According to r2SCAN+rVV10, Sr<sub>2</sub>GeSe<sub>2</sub>S<sub>2</sub> in Ama2 has an EFG V<sub>zz</sub> (Ge) of -0.33 ×10²¹ V/m², a quadrupole asymmetry parameter for germanium of 0.08, an absolute value of the nuclear quadrupole coupling constant of germanium of 1.58 MHz, a highest zero-field quadrupole resonance frequency of the Ge nuclei of 0.264 MHz, an EFG V<sub>zz</sub> (Se) of 33.1 ×10²¹ V/m² and a quadrupole asymmetry parameter for selenium of 0.10.

At the r2SCAN+rVV10 level, CsYIn<sub>2</sub>Cl<sub>6</sub> in R3 shows a CBM effective mass of 0.97 m₀.

At the DFT (r2SCAN) level, Fe2Co5 in P-1 shows a μ<sub>0M</sub> of 2.26 T and a spin polarisation at the Fermi level of -65 %.

According to DFT (r2SCAN), SrAg<sub>2</sub>F<sub>6</sub> in P2<sub>1</sub>/m has a heat of formation of -2.24 eV/atom.